DFT results

crystal & system & method & remark & result \\
\hline
amorphous In-Ga-Zn oxide (In:Ga:Zn = 4:1:1) & nearest metal to an H on metal at an O vacancy holding one H (charge +1) & r2SCAN ΔSCF & not checked against measurements; a learned potential made the glass; some sites include a lasting rearrangement of the glass & In 3d binding energy shift scatter (1σ, 14 sites where the selected atom is In) 0.16 eV \\
amorphous mixed oxide of indium, gallium and zinc in the atomic proportions 3:1:1 & metal with a share of the trapped electrons at interstitial H (charge -1; with two electrons trapped on metals) & r2SCAN ΔSCF & not checked against measurements; a learned potential made the glass; most sites may ionize in a larger cell; some sites aren't minima in HSE06; most sites include a lasting rearrangement of the glass; most sites are probably less stable than at charge +1 & In 3d binding energy shift scatter (1σ, 38 sites where the selected atom is In) 0.25 eV \\